Simulation summary

Formula  Symmetry  Case  Theory  Remark  Result
methylated a-SiO$_2$ representing SiOCH, with surface densities of 2.8 nm⁻² for Si-CH$_3$ and 1.4 nm⁻² for OH  -  reaction [C2H3O2]* + Ru(dmpd)2 → dmpd* + [C2H3O2]Ru(dmpd) (Ru(dmpd)2 = bis(2,4-dimethylpentadienyl)ruthenium) at a full inhibitor layer of acetic acid (bound by AcOH + OH* → C2H3O2* + H2O; 0.7 per nm²), slab cell with a surface area of 1.45 nm²  r2SCAN+rVV10  not checked against measurements; one patch of a glass that a learned potential made; the slab may have a lower form  overall energy change of reaction from isolated reactants to isolated products 1.65 eV
hydroxylated monoclinic HfO2(-111), with 2.3 terminal OH and 2.3 bridging OH per nm²  -  reaction O-H* + Sn(NMe2)4 → O-Sn(NMe2)3* + HNMe2 (first ligand exchange), 1.31 nm² cell  HSE06-D3(BJ)//r2SCAN+rVV10  not checked against measurements  ΔE$_{ads}$ before reaction (negative if bound) -2.35 eV; reaction energy after desorption of the gaseous product, relative to the separated reactants -2.53 eV; reaction energy from separated reactants to separated products, best site found -3.13 eV; reaction energy from separated reactants to adsorbed products, before desorption -3.18 eV; energy of desorption of the gaseous product 0.65 eV
InGaZnO4  P2/m  Si on Ga's site, Ga and Zn ordered in rows, charge +1, Cs symmetry, local vibrational mode: the highest of 4, mainly a stretch of O-Si  r²SCAN  its lab check passed, but had no case like this  isotopic shift Δν in the harmonic approximation (³⁰Si relative to ²⁸Si at the Si atom of the defect) -12.3 cm^-1; change in harmonic vibrational frequency on ¹⁸O labelling of one ¹⁶O lying 1.64 Å from the Si of the defect -23.6 cm^-1
COOH adsorbed on the Ru(0001) surface with 1.9 preadsorbed EtCp ligands per nm²  -  lateral cell area: 1.59 nm²  r2SCAN+rVV10//rev-vdW-DF2  the same calculation in rev-vdW-DF2 missed its lab check on clean surfaces  formation energy taking H$_2$O(g), CH$_4$(g) and H$_2$(g) as reference states 1.09 eV
P42/nmc Hf$_{0.5}$Zr$_{0.5}$O$_2$ containing 6.25 cation% Al, 3.12 cation% Ce and compensating vacancies on 1.56% of O sites  -  zero external stress, random alloy modelled by one Zr$_{15}$Hf$_{14}$Al$_2$CeO$_{63}$ SQS  r2SCAN+rVV10  not checked against measurements; the tetragonal cell is distorted, and is tetragonal only on average; the cell is held, and may deform if free  average ion-clamped dielectric constant ε$_∞$ 4.85
amorphous indium gallium zinc oxide with an atomic ratio of In:Ga:Zn = 4:1:1  -  O atom (bonded to 4 In; 3.39 Å from the defect) at an O vacancy holding one H (charge +1; as H on metal; the missing O was bonded to 1 In and 2 Ga; nearest metals Ga at 1.8 Å, In at 2.3 Å, Ga at 2.7 Å, In at 3.6 Å and In at 3.6 Å)  HSE06 on r2SCAN geometries  such values missed their lab check; a learned potential made the glass  C_Q(¹⁷O) -3.56 MHz